Calculated properties

[SOGGA] Nb4Rh4Bi3Sb (P-43m) (remark: doubtful): E_form = -0.10 eV/atom
[AM05] cubic cesium calcium tribromide, -0.5% axial strain in the [001] direction: cell volume per atom = 37.1 A^3/atom
[PET-MAD-S 1.6 (machine-learned potential)] tetragonal CaAgF4 (I4/mcm, No. 140): c44 = 30.87 GPa, Poisson's ratio (Voigt–Reuss–Hill average) = 0.328, polycrystalline P-wave velocity = 5.162 km s⁻¹, transverse sound velocity vt of the polycrystalline aggregate = 2.613 km s⁻¹, Debye temperature ΘD from the average sound velocity = 364.1 K
[WC] NbRhCo4 (F-43m): electronic DOS in a window of about ±0.2 eV centered on the Fermi energy = 1.629 states/eV per atom, spin polarization around the Fermi energy = -60.42 %, maximum site-projected spin moment = 1.335 μ_B
[HSE] Zn3InGaSe6 (R3m) (remark: doubtful: it includes the strain energy of another functional's geometry): E_form = -0.71 eV/atom
[PET-OMAD-S (machine-learned potential)] tetragonal YB2 (yttrium diboride) (I4/mmm, No. 139), lattice parameters set to YC2 values: lowest zone-center optical phonon frequency (negative if imaginary) = -103.4 cm^-1
[SG4] rhombohedral In3GaP2Sb2 (R3m, No. 160), +3.6% biaxial strain parallel to (0001), zero out-of-plane strain: calculated E_gap = 0.00 eV
[r2SCAN+rVV10] monoclinic In2PbGeTe2 (Cm, No. 8), under biaxial strain of +3% in the (001) plane: cell volume per atom = 35.8 A^3/atom
[r²SCAN] orthorhombic BaCaMg2Au4Sn2 (C222, No. 21): cell volume per atom = 24.3 A^3/atom
[GGA-PBEsol] PdAuCuIn (F222): cell length a = 5.689 angstrom, lattice parameter b = 5.665 angstrom, length of lattice vector c = 7.779 angstrom, ρ_calc = 12.76 g/cc, mean nearest-neighbour distance = 2.795 angstrom, average distance between Pd and its 12 nearest neighbours = 2.809 angstrom
[r²SCAN] tetragonal Mn3CuN (manganese copper nitride) (P-4m2, No. 115), lattice parameters set to Mn3GaN values: calculated E_gap = 0.00 eV
[GGA-PBEsol] rhombohedral Mg2SSe (R-3m, No. 166), under biaxial strain of +1% in the (0001) plane (remark: without LO-TO splitting): top zone-centre optical mode = 340 cm^-1
[r²SCAN] cubic Y6Al2C (Fm-3m, No. 225), lattice parameters set to Y6Al2O values: mean nearest-neighbour distance = 2.589 angstrom, average distance from the C site to its 6 nearest neighbors = 2.363 angstrom
[r2SCAN+D3(BJ)] triclinic C2ClNO (P-1, No. 2), under 1.5 GPa pressure (remark: doubtful): cell length a = 3.742 angstrom, volumetric change = -11.82 %
[r²SCAN] orthorhombic TiTa3Si2 (Fmm2, No. 42): cell length a = 5.014 angstrom, lattice parameter b = 8.731 angstrom, length of lattice vector c = 8.681 angstrom, ρ_calc = 11.30 g/cc, mean nearest-neighbour distance = 2.586 angstrom, shortest center-to-vertex distance in the Ti coordination polyhedron = 2.621 angstrom
[PET-OMat-S (machine-learned potential)] trigonal Ce2N2Te (P-3m1, No. 164): lowest zone-center optical phonon frequency (negative if imaginary) = 93.21 cm^-1